At the DFT-LDA level, HfW2TiSi4 (space group Pmm2, no. 25) (+2.4% biaxial strain in the (001) plane) shows a lattice parameter a of 3.040 angstrom, a unit-cell parameter b of 8.105 angstrom, a c-axis length of 5.000 angstrom, a volumetric mass density of 9.521 g/cc, a mean nearest-neighbour (NN) spacing of 2.601 angstrom and a smallest first-neighbour distance of hafnium of 2.736 angstrom.
According to DFT (PBEsol), HfZrO4 (space group Pmmn) has a lattice parameter a of 3.576 angstrom, a unit-cell parameter b of 3.576 angstrom, a c-axis length of 10.34 angstrom, a volumetric mass density of 8.381 g/cc, a mean nearest-neighbour (NN) spacing of 2.067 angstrom and a smallest separation between any zirconium atom and another atom of 2.070 angstrom.
According to rev-vdW-DF2, Pd2Se3S (space group P2_1, no. 4) (+1% uniaxial strain along [010]) has a lattice parameter a of 5.786 angstrom, a unit-cell parameter b of 5.933 angstrom, a c-axis length of 7.276 angstrom, a volumetric mass density of 6.406 g/cc, a mean nearest-neighbour (NN) spacing of 2.361 angstrom and a smallest first-neighbour distance of sulfur of 2.281 angstrom.
At the DFT (PBE) level, Ga6Cr6Zr (space group Immm, no. 71) shows a lattice parameter a of 5.027 angstrom, a unit-cell parameter b of 8.608 angstrom and a c-axis length of 8.643 angstrom.